HSE06 gives the CsHg2GaSe4(001) surface in I222, orthorhombic (slab thickness = 4.6 Å) a valence band maximum below the vacuum level of 6.04 eV.